First-principles data

Q: What does RPBE on r2SCAN geometries give for a single interstitial Ir atom in a-Ta50Si20N30 (relaxed from the largest voids, mean over sites) (remark: not checked against measurements; a learned potential made the glass; the glass settled further at some sites)?
A: The solution energy relative to bulk Ir is -0.50 eV.

Task: estimate the DFT-PBEsol result for SiO2 in P3_121 (α-quartz structure, in compression along [0001], other stresses relaxed).
Answer: σ_true (compression positive) at compressive strain ε = 12% 11.6 GPa

Q: What does RPBE//PBE0-D3(BJ) give for the gas-phase reaction AlH2(EtCp) → AlH2(CH3) + cyclo[C(CH2)CHCHCHCH] (remark: not checked against measurements)?
A: The reaction enthalpy at 298 K is 109.0 kJ/mol.

Q: What does HSE06 on r2SCAN geometries give for an O atom (neighbours Ga at 1.87 Å (which has 3 O), In at 2.12 Å (4 O), In at 2.16 Å (4 O); 1.98 Å from the defect) at an O vacancy (charge +1; the missing O was bonded to 1 In, 1 Ga and 1 Zn; nearest metals Ga at 1.5 Å, Zn at 2.0 Å, In at 2.4 Å, Zn at 3.0 Å and In at 3.6 Å) in low-density a-InGaZnO4 model with ρ = 5.24 g·cm⁻³ (remark: a learned potential made the glass; this form is never the stable one in HSE06)?
A: The s-orbital spin population in the atom's PAW sphere is 0.007 electrons and the p-orbital spin population in the atom's PAW sphere is 0.059 electrons.

Q: What does HISS give for Cl interstitial in 1:3:6 (In:Ga:Zn) amorphous In-Ga-Zn oxide (at a site where it rests at charge -1 as a chloride ion, with Cl bonded to Zn at 2.28 Å, Zn at 2.34 Å, Fermi level at the conduction band minimum, against ½Cl2) (remark: a learned potential made the glass; not checked against measurements; one site in one model)?
A: The charged-state formation energy (q = -1) is -1.42 eV.

Task: estimate the ωB97M-V//ωB97X-D3(BJ) result for the gas-phase dissociative ionization e⁻ + AlMeBr → AlMe + Br⁺ + 2 e⁻ (remark: not checked against measurements).
Answer: thermochemical threshold at 0 K 14.47 eV

Task: estimate the HSE06 on r2SCAN geometries result for an O atom (bonded to 3 Ga; 3.89 Å from the defect) at an O vacancy holding two H (charge +2; as one H on metal and a hydroxyl; the missing O was bonded to 3 Ga; nearest metals Ga at 1.8 Å, Ga at 1.8 Å, Ga at 2.6 Å, Ga at 3.1 Å and Ga at 3.5 Å) in amorphous Ga2O3 (remark: such values missed their lab check; a learned potential made the glass).
Answer: NQCC C_Q for ¹⁷O 4.42 MHz

Task: estimate the DFT (r2SCAN) result for O vacancy (V_O) in an MIM stack of amorphous HfO2 with TiN(001) electrodes, 5.2 more O atoms/nm² (5.6 Å from the electrode's outer plane at interface 2, in the amorphous HfO2, at a site bonded to 3 Hf, 8.6×10¹³ per cm²) (remark: one site in one model; the defect moves or rebonds away from this site; includes another atom's leaving its site; includes a wider rearrangement of the stack; not checked against measurements).
Answer: E_form (EF = electrode Fermi level, μ referenced to molecular O2) 2.04 eV, energy to scavenge this O into the electrode by exchange with an inner N, which moves towards or into the interface (ΔE < 0 favourable) 2.52 eV and energy change on moving this site's O atom to the closer interface (negative if energetically favorable) 0.37 eV

Q: What does r2SCAN-D4//PBE0-D3(BJ) give for the gas-phase reaction BiH2(NEtMe) → BiH2(NHMe) + C2H4 (remark: not checked against measurements)?
A: The reaction enthalpy at 298 K is 84.4 kJ/mol.

Task: estimate the r2SCAN+rVV10 on rescaled rev-vdW-DF2 geometries result for substitutional N at a site 4.4 Å below the W(110) surface (N relaxes off the site) (remark: the same calculation in rev-vdW-DF2 missed its lab check on pure metals).
Answer: E_subst for N replacing W, with μ(N) = E(NH3, gas) − (3/2)E(H2, gas) and μ(W) = E(solid W) per atom 3.31 eV

Task: estimate the LAK on r2SCAN geometries result for an In atom (bonded to 5 O and 1 H; to 6 O without the defect; 1.97 Å from the defect) at an O vacancy holding two H (charge +2; as one H on metal and a hydroxyl; the missing O was bonded to 1 In and 2 Ga; nearest metals Ga at 2.0 Å, In at 2.0 Å, Ga at 2.5 Å, Zn at 3.5 Å and Ga at 3.5 Å) in In-Ga-Zn oxide (amorphous, 2:3:1 metal atomic ratio) (remark: such values missed their lab check, which had only other elements; a learned potential made the glass).
Answer: ¹¹⁵In NQCC (C_Q) 207 MHz

Q: What does r2SCAN + T-matrix and Boltzmann transport give for Ca_Ge in Ge (charge -2, Ca relaxed off the site, like an interstitial beside a vacancy, no free-carrier scattering, 1e20 defects/cm³) (remark: this method missed its lab check on dopants that give free carriers)?
A: The average phonon-defect scattering rate at 0.5 THz is 0.24 ns⁻¹, the average phonon-defect scattering rate at 1 THz is 5.2 ns⁻¹, the average phonon-defect scattering rate at 1.5 THz is 150 ns⁻¹, the average phonon-defect scattering rate at 2 THz is 130 ns⁻¹, the average phonon-defect scattering rate at 3 THz is 100 ns⁻¹ and the average phonon-defect scattering rate at 4 THz is 75 ns⁻¹.

Q: What does transition-state theory on PBE0-D3(BJ) give for the gas-phase reaction Be(NMe2)2 → BeH(NMe2) + MeN=CH2 (remark: not checked against measurements; the saddle lies below the separated products)?
A: The common logarithm of the unimolecular rate coefficient in the high-pressure limit (s⁻¹), 200 °C is -5.0, the common logarithm of the unimolecular rate coefficient in the high-pressure limit (s⁻¹), 300 °C is -1.7 and the common logarithm of the unimolecular rate coefficient in the high-pressure limit (s⁻¹), 400 °C is 0.6.

Q: What does r2SCAN-D4//ωB97X-D3(BJ) give for the gas-phase dissociative ionization e⁻ + As(NH2)2 → As(NH2) + NH2⁺ + 2 e⁻ (remark: not checked against measurements; a ground state's spin is unsure)?
A: The thermochemical threshold at 0 K is 13.80 eV.

Q: What does ωB97X-D3(BJ) give for gaseous Hf(MeCp)2Me⁻ (singlet, anion of: methylbis(methylcyclopentadienyl)hafnium)?
A: The shortest distance from the central hafnium atom to a ligand carbon atom is 2.332 angstrom, the largest Hf–C separation between centre and ligand is 2.557 angstrom, the C-Hf-MeCp angle is 110 degrees and the MeCp-Hf-MeCp angle is 140 degrees.

Task: estimate the a collision-limit estimate on ωB97M-V//PBE0-D3(BJ) result for the gas-phase reaction YCl2(OEt) → YCl2 + OEt (remark: not checked against measurements).
Answer: log10 of the upper limit to the high-pressure-limit rate constant (s⁻¹) at 200 °C -35.3, log10 of the upper limit to the high-pressure-limit rate constant (s⁻¹) at 300 °C -25.8 and log10 of the upper limit to the high-pressure-limit rate constant (s⁻¹) at 400 °C -19.1